First-principles data

Calculations on ordered Ta₀.₅Nb₀.₅W (#6) with GGA-PBEsol yield a resistivity at 300 K of 6.1 μΩ cm.